Simulation summary

With DFT (PBEsol), we obtain for ZnAl3C3(11-20) surface (R3m) (8.4-Å-thick slab) a density of states within about 0.2 eV of the Fermi level of 0.395 states/eV per atom.
Calculations on the neutral zinc vacancy in MgZnO2 (R-3m) (in-plane biaxial strain of +2.4%, (0001) orientation (pseudocubic {111}), 28-atom simulation cell) with DFT (PBEsol) yield a net spin moment of the cell of 2 μB and a largest spin moment on one atom of 0.159 μB.
Calculations on alpha-quartz-type BeF2(0001) surface (8.7-Å-thick slab) with DFT (r2SCAN) yield a mean distance to the nearest neighbour of 1.499 Å, a distance between the film's outermost nuclei of 7.780 Å and a shortest distance between two atoms of 1.401 Å.
Calculations on TiSSe (P6_3mc) with PBE+D3(BJ) yield a lattice constant a of 3.378 Å, a lattice constant c of 11.98 Å, a density of 4.455 g/cm³, a mean distance to the nearest neighbour of 2.467 Å and a mean spacing of the layers of 5.992 Å.
With DFT (r2SCAN), we obtain for VGe2Sb(11-20) surface (R3m) (5.5-Å-thick slab) a density of states within about 0.2 eV of the Fermi level of 0.484 states/eV per atom.
With DFT (r2SCAN), we obtain for the neutral aluminum vacancy in galaxite (MnAl2O4) (relative to the pure elements, supercell of 56 atoms) a formation energy of 8.01 eV.
Calculations on the neutral indium vacancy in InGaAl2O6 (R3) (relative to the pure elements, supercell of 40 atoms) with DFT (LDA) (remark: doubtful: it includes the strain energy of another functional's geometry) yield a formation energy of 8.79 eV.
Calculations on HfTiN2(110) surface (P4/mmm) (4.4-Å-thick slab) with DFT (LDA) yield a density of states within about 0.2 eV of the Fermi level of 0.529 states/eV per atom.
Calculations on a neutral N vacancy (site 3 of 6) in YScAlN3 (Pm) (24-atom cell) with DFT (PBE) yield a calculated widest gap near the Fermi level of 0.262 eV and a calculated gap between filled and empty levels of 0.000 eV.
With DFT (PBE), we obtain for the (010) surface of BaNCSCl (P21/m) (4.6 Å film) an electron affinity of 2.08 eV.
With DFT (PBE), we obtain for MnP-type ZrTe(001) surface (3.5-Å-thick slab) a surface energy of 1.06 J/m².
With WC, we obtain for TiMoN2 (P3m1) (remark: doubtful) a largest spin moment on one atom of 0.195 μB.
Calculations on Sn2SiGe7C10 (C2) with GFN1-xTB (tight binding) yield a hole mass (harmonic mean over directions) of 0.577 m_e, a shear modulus (Hill average) of 101.8 GPa, a Young's modulus (Hill average) of 253.7 GPa, a highest zone-centre vibration of the computed cell of 747.9 cm⁻¹, an energy of mixing from SnSi4C5 and SnGe4C5 in the I-4m2 structure of -25.08 meV/atom and a Poisson's ratio (Hill average) of 0.245.
With DFT (PBEsol), we obtain for MgCd2ZnTe2Se2 (P1) a formation energy of -0.61 eV per atom.
As measured, bulk TlI (Cmcm) has a band gap of 2.8 eV. With PBE0@PBE, we obtain for TlI(110) surface (Fm-3m) (10.1-Å-thick slab) a calculated smallest direct gap of 4.040 eV.
Calculations on ZrGeSi4N8 (Pm) with DFT (LDA) yield an electron effective mass of 0.77 electron masses.